First-principles data

formula & symmetry & case & method & result \\
\hline
Ca2Pb3O8 & C2/m & at 10 GPa & r2SCAN & theoretical bandgap 1.84 eV \\
LuCoH₆ & R3̄m & biaxial ε_∥ = +2.25%, (0001) plane & r2SCAN & a-axis lattice constant 4.294 Å; c-axis length 10.83 Å; D_calc 6.912 g/cc; average nearest-neighbour interatomic distance 1.609 Å; minimum first-shell distance around Lu 2.357 Å; distance from lutetium to the furthest atom in its first coordination sphere 2.357 Å \\